First-principles data

CaLa$_4$Y$_4$ (P$\bar{1}$) / r2SCAN / mean atoms-in-molecules (AIM) basin volume for Ca 19.5 Å3 / mean atoms-in-molecules (AIM) basin volume for La 40.1 Å3 / mean atoms-in-molecules (AIM) basin volume for Y 37.3 Å3
AgGa$_4$Ir$_3$La$_2$ (P$\bar{4}$m2) / r2SCAN / mean atoms-in-molecules (AIM) basin volume for La 21.1 Å3 / mean atoms-in-molecules (AIM) basin volume for Ir 25.0 Å3 / mean atoms-in-molecules (AIM) basin volume for Ag 19.1 Å3 / mean atoms-in-molecules (AIM) basin volume for Ga 14.4 Å3
Ba$_6$Br$_2$I$_3$P (C2/m) / r²SCAN+rVV10 / mean atoms-in-molecules (AIM) basin volume for Ba 31.1 Å3 / mean atoms-in-molecules (AIM) basin volume for P 43.6 Å3 / mean atoms-in-molecules (AIM) basin volume for I 51.0 Å3 / mean atoms-in-molecules (AIM) basin volume for Br 38.6 Å3
K2CaCu2Br6 (C2/m) / r²SCAN+rVV10 / mean atoms-in-molecules (AIM) basin volume for K 23.6 Å3 / mean atoms-in-molecules (AIM) basin volume for Ca 13.6 Å3 / mean atoms-in-molecules (AIM) basin volume for Cu 16.4 Å3 / mean atoms-in-molecules (AIM) basin volume for Br 40.0 Å3
NiPS (Pmn21) / r2SCAN / mean atoms-in-molecules (AIM) basin volume for Ni 10.3 Å3 / mean atoms-in-molecules (AIM) basin volume for P 15.4 Å3 / mean atoms-in-molecules (AIM) basin volume for S 17.9 Å3
F$_6$GaMo (R$\bar{3}$) / r²SCAN+U / mean atoms-in-molecules (AIM) basin volume for Ga 6.4 Å3 / mean atoms-in-molecules (AIM) basin volume for Mo 12.8 Å3 / mean atoms-in-molecules (AIM) basin volume for F 13.8 Å3
AlBaMgSn$_2$ (I$\bar{4}$m2) / r2SCAN / mean atoms-in-molecules (AIM) basin volume for Ba 29.2 Å3 / mean atoms-in-molecules (AIM) basin volume for Mg 7.6 Å3 / mean atoms-in-molecules (AIM) basin volume for Al 20.5 Å3 / mean atoms-in-molecules (AIM) basin volume for Sn 42.4 Å3
H$_{10}$Mn$_3$N$_4$O$_2$S$_8$Sb$_4$ (P$\bar{1}$) / r²SCAN+rVV10 / mean atoms-in-molecules (AIM) basin volume for Mn 11.1 Å3 / mean atoms-in-molecules (AIM) basin volume for Sb 24.4 Å3 / mean atoms-in-molecules (AIM) basin volume for O 14.6 Å3 / mean atoms-in-molecules (AIM) basin volume for N 11.6 Å3 / mean atoms-in-molecules (AIM) basin volume for H 3.1 Å3 / mean atoms-in-molecules (AIM) basin volume for S 27.6 Å3